Simulation summary

| formula | case | theory | remark | result |
|---|---|---|---|---|
| gas-phase reaction GeH2Cl2 → GeH2Cl + Cl | - | a collision-limit estimate on PBE0-D3(BJ) | not checked against measurements | log10 of an upper bound on the high-pressure rate constant in s⁻¹ (200 °C) -26.3; log10 of an upper bound on the high-pressure rate constant in s⁻¹ (300 °C) -18.7; log10 of an upper bound on the high-pressure rate constant in s⁻¹ (400 °C) -13.4 |
| gas-phase reaction SnF4(OMe2) → SnF4 + Me2O | - | a collision-limit estimate on r²SCAN-D4//PBE0-D3(BJ) | not checked against measurements | log10 of an upper bound on the high-pressure rate constant in s⁻¹ (200 °C) 7.8; log10 of an upper bound on the high-pressure rate constant in s⁻¹ (300 °C) 9.5; log10 of an upper bound on the high-pressure rate constant in s⁻¹ (400 °C) 10.7 |
| gas-phase reaction ScCp2Br → ScCp2 + Br | - | a collision-limit estimate on ωB97M(2)//PBE0-D3(BJ) | not checked against measurements | log10 of an upper bound on the high-pressure rate constant in s⁻¹ (200 °C) -31.0; log10 of an upper bound on the high-pressure rate constant in s⁻¹ (300 °C) -22.6; log10 of an upper bound on the high-pressure rate constant in s⁻¹ (400 °C) -16.8 |
| gas-phase reaction SbH2I → SbH2 + I | - | a collision-limit estimate on PBE0-D3(BJ) | not checked against measurements | log10 of an upper bound on the high-pressure rate constant in s⁻¹ (200 °C) -7.5; log10 of an upper bound on the high-pressure rate constant in s⁻¹ (300 °C) -3.5; log10 of an upper bound on the high-pressure rate constant in s⁻¹ (400 °C) -0.7 |
| gas-phase reaction Se(tBu)2 → Se(tBu) + tBu | - | a collision-limit estimate on CCSD(T)//PBE0-D3(BJ) | not checked against measurements | log10 of an upper bound on the high-pressure rate constant in s⁻¹ (200 °C) -6.3; log10 of an upper bound on the high-pressure rate constant in s⁻¹ (300 °C) -1.6; log10 of an upper bound on the high-pressure rate constant in s⁻¹ (400 °C) 1.6 |
| gas-phase reaction BiH2(NHtBu) → BiH2 + NHtBu | - | a collision-limit estimate on r²SCAN-D4//PBE0-D3(BJ) | not checked against measurements | log10 of an upper bound on the high-pressure rate constant in s⁻¹ (200 °C) -0.1; log10 of an upper bound on the high-pressure rate constant in s⁻¹ (300 °C) 3.2; log10 of an upper bound on the high-pressure rate constant in s⁻¹ (400 °C) 5.5 |
| gas-phase reaction SiCl(NH2)3 → SiCl(NH2)2 + NH2 | - | a collision-limit estimate on PBE0-D3(BJ) | not checked against measurements | log10 of an upper bound on the high-pressure rate constant in s⁻¹ (200 °C) -30.2; log10 of an upper bound on the high-pressure rate constant in s⁻¹ (300 °C) -21.7; log10 of an upper bound on the high-pressure rate constant in s⁻¹ (400 °C) -15.7 |
| gas-phase reaction SeH(NEtMe) → SeH + NEtMe | - | a collision-limit estimate on PBE0-D3(BJ) | not checked against measurements | log10 of an upper bound on the high-pressure rate constant in s⁻¹ (200 °C) -3.1; log10 of an upper bound on the high-pressure rate constant in s⁻¹ (300 °C) 0.6; log10 of an upper bound on the high-pressure rate constant in s⁻¹ (400 °C) 3.2 |
| gas-phase reaction HfMeCl3 → HfCl3 + Me | - | a collision-limit estimate on CCSD(T)//PBE0-D3(BJ) | not checked against measurements | log10 of an upper bound on the high-pressure rate constant in s⁻¹ (200 °C) -17.6; log10 of an upper bound on the high-pressure rate constant in s⁻¹ (300 °C) -11.5; log10 of an upper bound on the high-pressure rate constant in s⁻¹ (400 °C) -7.2 |
| the gas-phase reaction W(vinyl)Cl5 → WCl5 + vinyl | - | a collision-limit estimate on PBE0-D3(BJ) | not checked against measurements; spin-orbit coupling is treated only roughly | log10 of an upper bound on the high-pressure rate constant in s⁻¹ (200 °C) 4.0; log10 of an upper bound on the high-pressure rate constant in s⁻¹ (300 °C) 6.5; log10 of an upper bound on the high-pressure rate constant in s⁻¹ (400 °C) 8.3 |
| the gas-phase reaction YPhCl2 → YCl2 + Ph | - | a collision-limit estimate on ωB97M-V//PBE0-D3(BJ) | not checked against measurements | log10 of an upper bound on the high-pressure rate constant in s⁻¹ (200 °C) -19.1; log10 of an upper bound on the high-pressure rate constant in s⁻¹ (300 °C) -12.5; log10 of an upper bound on the high-pressure rate constant in s⁻¹ (400 °C) -7.9 |
| gas-phase reaction SiF3(hfac) → SiF3 + hfac | hfac: hexafluoroacetylacetonato | a collision-limit estimate on ωB97M(2)//PBE0-D3(BJ) | not checked against measurements | log10 of an upper bound on the high-pressure rate constant in s⁻¹ (200 °C) -28.8; log10 of an upper bound on the high-pressure rate constant in s⁻¹ (300 °C) -20.1; log10 of an upper bound on the high-pressure rate constant in s⁻¹ (400 °C) -14.0 |
| gas-phase reaction InH2F → InHF + H | - | a collision-limit estimate on PBE0-D3(BJ) | not checked against measurements | log10 of an upper bound on the high-pressure rate constant in s⁻¹ (200 °C) -13.8; log10 of an upper bound on the high-pressure rate constant in s⁻¹ (300 °C) -8.4; log10 of an upper bound on the high-pressure rate constant in s⁻¹ (400 °C) -4.7 |
| the gas-phase reaction Si(NH2)(NMe2)3 → Si(NH2)(NMe2)2 + NMe2 | - | a collision-limit estimate on PBE0-D3(BJ) | not checked against measurements | log10 of an upper bound on the high-pressure rate constant in s⁻¹ (200 °C) -22.0; log10 of an upper bound on the high-pressure rate constant in s⁻¹ (300 °C) -14.5; log10 of an upper bound on the high-pressure rate constant in s⁻¹ (400 °C) -9.2 |
| gas-phase reaction Co(CO)2(NO)(CNMe) → Co(CO)2(NO) + CNMe | CNMe: methyl isocyanide | a collision-limit estimate on ωB97M(2)//PBE0-D3(BJ) | not checked against measurements; the functionals disagree widely; far from the other functionals | log10 of an upper bound on the high-pressure rate constant in s⁻¹ (200 °C) -11.0; log10 of an upper bound on the high-pressure rate constant in s⁻¹ (300 °C) -5.9; log10 of an upper bound on the high-pressure rate constant in s⁻¹ (400 °C) -2.3 |
| gas-phase reaction W(NtBu)2(OtBu)2 → W(NtBu)2(OtBu) + OtBu | - | a collision-limit estimate on r²SCAN-D4//PBE0-D3(BJ) | not checked against measurements | log10 of an upper bound on the high-pressure rate constant in s⁻¹ (200 °C) -25.0; log10 of an upper bound on the high-pressure rate constant in s⁻¹ (300 °C) -16.8; log10 of an upper bound on the high-pressure rate constant in s⁻¹ (400 °C) -11.0 |
| gas-phase reaction MnCp(CO)2(N2) → MnCp(CO)2 + N2 | - | a collision-limit estimate on PBE0-D3(BJ) | not checked against measurements; a ground state's spin is unsure | log10 of an upper bound on the high-pressure rate constant in s⁻¹ (200 °C) 8.9; log10 of an upper bound on the high-pressure rate constant in s⁻¹ (300 °C) 10.6; log10 of an upper bound on the high-pressure rate constant in s⁻¹ (400 °C) 11.8 |
| gas-phase reaction AuCl(CNMe) → AuCl + CNMe | CNMe: methyl isocyanide | a collision-limit estimate on ωB97M-V//PBE0-D3(BJ) | not checked against measurements | log10 of an upper bound on the high-pressure rate constant in s⁻¹ (200 °C) -9.2; log10 of an upper bound on the high-pressure rate constant in s⁻¹ (300 °C) -4.5; log10 of an upper bound on the high-pressure rate constant in s⁻¹ (400 °C) -1.1 |
| gas-phase reaction SiCl3(SH) → SiCl3 + SH | - | a collision-limit estimate on CCSD(T)//PBE0-D3(BJ) | not checked against measurements | log10 of an upper bound on the high-pressure rate constant in s⁻¹ (200 °C) -23.2; log10 of an upper bound on the high-pressure rate constant in s⁻¹ (300 °C) -16.1; log10 of an upper bound on the high-pressure rate constant in s⁻¹ (400 °C) -11.1 |
| gas-phase reaction GaMe3(OMe2) → GaMe3 + Me2O | - | a collision-limit estimate on ωB97M(2)//PBE0-D3(BJ) | not checked against measurements | log10 of an upper bound on the high-pressure rate constant in s⁻¹ (200 °C) 11.9; log10 of an upper bound on the high-pressure rate constant in s⁻¹ (300 °C) 12.8 |
| gas-phase reaction InCl2(SH) → InCl2 + SH | - | a collision-limit estimate on ωB97M-V//PBE0-D3(BJ) | not checked against measurements | log10 of an upper bound on the high-pressure rate constant in s⁻¹ (200 °C) -15.0; log10 of an upper bound on the high-pressure rate constant in s⁻¹ (300 °C) -9.3; log10 of an upper bound on the high-pressure rate constant in s⁻¹ (400 °C) -5.3 |
| gas-phase reaction Hf(MeCp)(NEtMe)3 → Hf(MeCp)(NEtMe)2 + NEtMe | - | a collision-limit estimate on ωB97M-V//PBE0-D3(BJ) | not checked against measurements | log10 of an upper bound on the high-pressure rate constant in s⁻¹ (200 °C) -20.6; log10 of an upper bound on the high-pressure rate constant in s⁻¹ (300 °C) -13.4; log10 of an upper bound on the high-pressure rate constant in s⁻¹ (400 °C) -8.3 |
| gas-phase reaction Ga(CF3)Cl2 → Ga(CF3)Cl + Cl | - | a collision-limit estimate on CCSD(T)//PBE0-D3(BJ) | not checked against measurements | log10 of an upper bound on the high-pressure rate constant in s⁻¹ (200 °C) -28.8; log10 of an upper bound on the high-pressure rate constant in s⁻¹ (300 °C) -20.8; log10 of an upper bound on the high-pressure rate constant in s⁻¹ (400 °C) -15.3 |
| gas-phase reaction MoCl5(NHtBu) → MoCl5 + NHtBu | - | a collision-limit estimate on r²SCAN-D4//PBE0-D3(BJ) | not checked against measurements | log10 of an upper bound on the high-pressure rate constant in s⁻¹ (200 °C) 3.8; log10 of an upper bound on the high-pressure rate constant in s⁻¹ (300 °C) 6.7; log10 of an upper bound on the high-pressure rate constant in s⁻¹ (400 °C) 8.7 |
| gas-phase reaction WCl5(NMe2) → WCl4(NMe2) + Cl | - | a collision-limit estimate on ωB97M-V//PBE0-D3(BJ) | not checked against measurements | log10 of an upper bound on the high-pressure rate constant in s⁻¹ (200 °C) -4.4; log10 of an upper bound on the high-pressure rate constant in s⁻¹ (300 °C) -0.6; log10 of an upper bound on the high-pressure rate constant in s⁻¹ (400 °C) 2.0 |
| gas-phase reaction Si(allyl)Me3 → SiMe3 + allyl | - | a collision-limit estimate on ωB97M-V//PBE0-D3(BJ) | not checked against measurements | log10 of an upper bound on the high-pressure rate constant in s⁻¹ (200 °C) -17.4; log10 of an upper bound on the high-pressure rate constant in s⁻¹ (300 °C) -11.1; log10 of an upper bound on the high-pressure rate constant in s⁻¹ (400 °C) -6.6 |
| gas-phase reaction AlH2(SMe) → AlH2 + SMe | - | a collision-limit estimate on ωB97M-V//PBE0-D3(BJ) | not checked against measurements | log10 of an upper bound on the high-pressure rate constant in s⁻¹ (200 °C) -24.7; log10 of an upper bound on the high-pressure rate constant in s⁻¹ (300 °C) -17.3; log10 of an upper bound on the high-pressure rate constant in s⁻¹ (400 °C) -12.1 |
| the gas-phase reaction ZnBr2 → ZnBr + Br | - | a collision-limit estimate on r²SCAN-D4//PBE0-D3(BJ) | not checked against measurements | log10 of an upper bound on the high-pressure rate constant in s⁻¹ (200 °C) -24.0; log10 of an upper bound on the high-pressure rate constant in s⁻¹ (300 °C) -16.8; log10 of an upper bound on the high-pressure rate constant in s⁻¹ (400 °C) -11.8 |
| gas-phase reaction Hf(NEt2)(OMe)3 → Hf(OMe)3 + NEt2 | - | a collision-limit estimate on ωB97M(2)//PBE0-D3(BJ) | not checked against measurements | log10 of an upper bound on the high-pressure rate constant in s⁻¹ (200 °C) -20.4; log10 of an upper bound on the high-pressure rate constant in s⁻¹ (300 °C) -13.1; log10 of an upper bound on the high-pressure rate constant in s⁻¹ (400 °C) -7.9 |
| gas-phase reaction ZnMeBr → ZnMe + Br | - | a collision-limit estimate on ωB97M(2)//PBE0-D3(BJ) | not checked against measurements | log10 of an upper bound on the high-pressure rate constant in s⁻¹ (200 °C) -28.2; log10 of an upper bound on the high-pressure rate constant in s⁻¹ (300 °C) -20.4; log10 of an upper bound on the high-pressure rate constant in s⁻¹ (400 °C) -14.9 |
| gas-phase reaction InH2Cl → InHCl + H | - | a collision-limit estimate on CCSD(T)//PBE0-D3(BJ) | not checked against measurements | log10 of an upper bound on the high-pressure rate constant in s⁻¹ (200 °C) -15.3; log10 of an upper bound on the high-pressure rate constant in s⁻¹ (300 °C) -9.7; log10 of an upper bound on the high-pressure rate constant in s⁻¹ (400 °C) -5.7 |
| gas-phase reaction Ga(NMe2)(OiPr)2 → Ga(OiPr)2 + NMe2 | - | a collision-limit estimate on ωB97M(2)//PBE0-D3(BJ) | not checked against measurements | log10 of an upper bound on the high-pressure rate constant in s⁻¹ (200 °C) -15.1; log10 of an upper bound on the high-pressure rate constant in s⁻¹ (300 °C) -9.1; log10 of an upper bound on the high-pressure rate constant in s⁻¹ (400 °C) -4.9 |